Computed values

intermetallic Sr2IrCdIn (Cm) by r²SCAN -> mean separation ⟨d⟩ between cadmium and its 2 closest neighbors 2.813 Å, mean separation ⟨d⟩ between indium and its 2 closest neighbors 2.770 Å